Computed values

With r2SCAN, we obtain for an In atom (neighbours O at 2.10, 2.14, 2.20, 2.23, 2.26 and 2.39 Å; nearest metal Zn at 2.89 Å; 5.44 Å from the defect) at an O vacancy holding one H (charge 0; as H on metal; the missing O was bonded to 1 In and 2 Zn; nearest metals Zn at 1.8 Å, Zn at 1.9 Å, In at 2.7 Å, Zn at 3.2 Å and Zn at 3.7 Å) in amorphous In-Zn oxide (In:Zn = 1:1) (remark: not checked against measurements; a learned potential made the glass; this method's Ga and In couplings were 30 to 70% too small in two measured radicals; the isotropic part lacks core polarization; this form is never the stable one in HSE06) an isotropic hyperfine constant A_iso of ¹¹⁵In of 39.4 MHz, a ¹¹⁵In HFCC (smallest-magnitude principal component) of 38.4 MHz, a principal ¹¹⁵In hyperfine coupling constant of intermediate magnitude of 38.9 MHz and an A_max(¹¹⁵In) (hyperfine principal value of largest magnitude) of 40.9 MHz.
With r2SCAN, we obtain for an In atom (neighbours O at 2.08, 2.13, 2.13, 2.22 and 2.39 Å; nearest metal Zn at 3.13 Å; 2.81 Å from the defect) at an O vacancy with one H 3.2 Å away (charge 0; as H on metal; the missing O was bonded to 3 In and 1 Ga; the metals nearest to the vacant site are In at 1.9 Å, Zn at 2.1 Å, In at 2.3 Å, Ga at 3.0 Å and Ga at 3.5 Å) in low-density a-InGaZnO4 (ρ = 5.53 g/cm³) (remark: not checked against measurements; a learned potential made the glass; this method's Ga and In couplings were 30 to 70% too small in two measured radicals; the isotropic part lacks core polarization; this form is never the stable one in HSE06) an isotropic hyperfine constant A_iso of ¹¹⁵In of 310 MHz, a ¹¹⁵In HFCC (smallest-magnitude principal component) of 304 MHz, a principal ¹¹⁵In hyperfine coupling constant of intermediate magnitude of 304 MHz and an A_max(¹¹⁵In) (hyperfine principal value of largest magnitude) of 323 MHz.
Calculations on an In atom (neighbours O at 2.10, 2.17, 2.24 and 2.35 Å; nearest metal In at 3.16 Å; 2.08 Å from the defect) with the most spin in its sphere at an O vacancy holding one H (charge 0; as H on metal; the missing O was bonded to 2 In and 1 Ga; nearest metals In at 2.1 Å, Ga at 2.2 Å, In at 2.4 Å, Zn at 3.8 Å and In at 3.9 Å) in amorphous In-Ga-Zn oxide (In:Ga:Zn = 10:1:1) with HSE06 on r²SCAN geometries (remark: not checked against measurements; a learned potential made the glass; it may ionize in a larger cell; this method's Ga and In couplings were 30 to 70% too small in two measured radicals; the isotropic part lacks core polarization; this form is never the stable one in HSE06) yield an isotropic hyperfine constant A_iso of ¹¹⁵In of 5310 MHz, a ¹¹⁵In HFCC (smallest-magnitude principal component) of 5222 MHz, a principal ¹¹⁵In hyperfine coupling constant of intermediate magnitude of 5225 MHz and an A_max(¹¹⁵In) (hyperfine principal value of largest magnitude) of 5482 MHz.
With HSE06 on r²SCAN geometries, we obtain for an In atom (neighbours O at 2.07, 2.14, 2.14, 2.17, 2.23 and 2.57 Å; nearest metal Ga at 2.94 Å; 5.16 Å from the defect) at an O vacancy holding one H (charge 0; as H on metal; the missing O was bonded to 1 In, 1 Ga and 1 Zn; nearest metals Ga at 1.8 Å, Zn at 2.2 Å, In at 2.5 Å, Zn at 3.2 Å and Ga at 3.2 Å) in amorphous oxide with a metal composition of In:Ga:Zn = 1:2:1 (remark: not checked against measurements; a learned potential made the glass; this method's Ga and In couplings were 30 to 70% too small in two measured radicals; the isotropic part lacks core polarization; this form is never the stable one in HSE06) an isotropic hyperfine constant A_iso of ¹¹⁵In of 67.3 MHz, a ¹¹⁵In HFCC (smallest-magnitude principal component) of 65.7 MHz, a principal ¹¹⁵In hyperfine coupling constant of intermediate magnitude of 65.8 MHz and an A_max(¹¹⁵In) (hyperfine principal value of largest magnitude) of 70.3 MHz.
Calculations on an In atom (neighbours O at 2.10, 2.17, 2.19, 2.25, 2.31 and 2.32 Å; nearest metal Ga at 3.24 Å; 5.18 Å from the defect) at an O vacancy holding one H (charge 0; as H on metal; the missing O was bonded to 1 In, 1 Ga and 1 Zn; nearest metals Ga at 1.7 Å, Zn at 1.9 Å, In at 2.5 Å, In at 3.7 Å and In at 3.9 Å) in amorphous oxide with a metal composition of In:Ga:Zn = 2:1:1 with HSE06 on r²SCAN geometries (remark: not checked against measurements; a learned potential made the glass; it may ionize in a larger cell; this method's Ga and In couplings were 30 to 70% too small in two measured radicals; the isotropic part lacks core polarization; this form is never the stable one in HSE06) yield an isotropic hyperfine constant A_iso of ¹¹⁵In of 176 MHz, a ¹¹⁵In HFCC (smallest-magnitude principal component) of 171 MHz, a principal ¹¹⁵In hyperfine coupling constant of intermediate magnitude of 171 MHz and an A_max(¹¹⁵In) (hyperfine principal value of largest magnitude) of 185 MHz.
With r2SCAN, we obtain for an In atom (neighbours O at 2.06, 2.07, 2.12, 2.28 and 2.51 Å; nearest metal Ga at 2.90 Å; 4.53 Å from the defect) at an O vacancy with one H 2.9 Å away (charge 0; as H on metal; the missing O was bonded to 3 In; the metals nearest to the vacant site are In at 2.1 Å, In at 2.5 Å, In at 2.6 Å, Ga at 2.7 Å and Ga at 3.1 Å) in amorphous oxide with a metal composition of In:Ga:Zn = 2:1:3 (remark: not checked against measurements; a learned potential made the glass; the structure isn't a minimum in HSE06; it may ionize in a larger cell; this method's Ga and In couplings were 30 to 70% too small in two measured radicals; the isotropic part lacks core polarization; this form is never the stable one in HSE06) an isotropic hyperfine constant A_iso of ¹¹⁵In of 97.5 MHz, a ¹¹⁵In HFCC (smallest-magnitude principal component) of 96.9 MHz, a principal ¹¹⁵In hyperfine coupling constant of intermediate magnitude of 97.0 MHz and an A_max(¹¹⁵In) (hyperfine principal value of largest magnitude) of 98.7 MHz.